First-principles data

When rutile-phase TiO$_{2}$ with 6 substitutional Sn on the Ti sublattice per 8-formula-unit supercell (monodomain at 0 K under constant strain, modeled by a single stress-free quasirandom cell in Cm, axes of the ideal rutile parent with a ≤ b) is calculated with r²SCAN+rVV10 with PBEsol's Born charges and ε∞ (remark: this method missed its lab check; functionals disagree over twofold along one direction; functionals disagree on whether it's polar; the cell is polar, so this may be a frozen ferroelectric's response; undoped rutile TiO2 comes out much too soft), the average static dielectric constant is 52.4, the static relative permittivity along the a axis is 70.0, the static dielectric tensor component ε$_{bb}$ is 70.0 and the c-axis static dielectric constant is 17.1.
We ran r²SCAN with semicore states on an O atom (bonded to 4 Zn at 1.92 to 2.04 Å) in amorphous In-Zn oxide (In:Zn = 1:3) (defect-free, quenched sample 1) (remark: such values missed their lab check; a learned potential made the glass) and found that its C_Q (e²qQ/h) of ¹⁷O is -1.44 MHz.